DFT results

NiHfTi [Fmmm] by HSE06 (remark: doubtful: it includes the strain energy of another functional's geometry) -> heat of formation -0.2 eV atom⁻¹
lead tetrachloride [I-42m] by r2SCAN+D3(BJ) -> heat of formation -0.8 eV atom⁻¹
HgCu2SiSe2S2 [Fmm2] by GAM -> heat of formation -0.2 eV atom⁻¹
PbGe2Br6 [C2/m] by r2SCAN -> heat of formation -0.8 eV atom⁻¹
Lu2N [P-3m1] by WC -> heat of formation -1.2 eV atom⁻¹
MoHfN2 [P-6] by PET-OMAD-S (machine-learned potential) -> heat of formation -1.2 eV atom⁻¹
Pd2Si [R-3m] by MACE-MPA-0 (machine-learned potential) -> heat of formation -0.6 eV atom⁻¹ [lab value: Pd2Si (P-62m): formation enthalpy -240 kJ/mol (298 K)]
Sn2InAg [P4/mmm] by RPA@r2SCAN -> heat of formation 0.1 eV atom⁻¹